Simulation summary

Calculations on a copper atom occupying a zinc lattice site (Cu_Zn) in β-NaFeO2-type ZnGeN₂ (substitution level 1/8) with r2SCAN+D3(BJ)-ATM (remark: doubtful: it includes the strain energy of another functional's geometry) yield an energy of substitution of 2.32 eV. With r2SCAN, we obtain for a chlorine atom occupying a sulfur lattice site (Cl_S) (site 2 of 2) in AlAgS₂ [Pna2₁, #33] (substitution level 1/16) an energy of substitution of 2.02 eV. Calculations on a cadmium atom occupying a tantalum lattice site (Cd_Ta) in Ta₂Ba₄O₉ [P6₃/m, #176] (substitution level 1/4) with r2SCAN yield an energy of substitution of 12.79 eV. Calculations on Pb substituting for Si in Ca2Pd6Si [R-3m] (1 in 4) with PBEsol yield an energy of substitution of 2.86 eV. With r2SCAN, we obtain for a cobalt atom occupying a chromium lattice site (Co_Cr) in A15 Cr₃Si (substitution level 1/24) an energy of substitution of 0.70 eV. With TM, we obtain for a lanthanum atom occupying a cerium lattice site (La_Ce) in Ni₄MnCe [F-43m, #216] (substitution level 1/4) (remark: doubtful: it includes the strain energy of another functional's geometry) an energy of substitution of 0.71 eV. Calculations on an antimony atom occupying a chromium lattice site (Sb_Cr) in C15 Cr₂Nb [Fd-3m, #227] (substitution level 1/16) with HSE06 yield an energy of substitution of -1.41 eV. With MACE-MPA-0 (machine-learned potential), we obtain for Se substituting for Te (site 2 of 2) in La8Ge3AsTe4 [R-3m] (1 in 8) an energy of substitution of -0.55 eV. With r2SCAN, we obtain for N substituting for S (site 2 of 2) in Ca2Y3S6 [C2/m] (1 in 18) an energy of substitution of 1.63 eV. With MACE-MPA-0 (machine-learned potential), we obtain for Se substituting for S (3-fold site) in Hf5S8 [R-3m] (1 in 16) an energy of substitution of 0.41 eV. Calculations on a silicon atom occupying a platinum lattice site (Si_Pt) in Al₃Pt₂ [P-3m1, #164] (substitution level 1/18) with r2SCAN-L (remark: doubtful: it includes the strain energy of another functional's geometry) yield an energy of substitution of 3.54 eV. Calculations on a zinc atom occupying a tungsten lattice site (Zn_W) in orthorhombic WP₂ (substitution level 1/12) with BLYP (remark: doubtful: it includes the strain energy of another functional's geometry) yield an energy of substitution of 2.43 eV.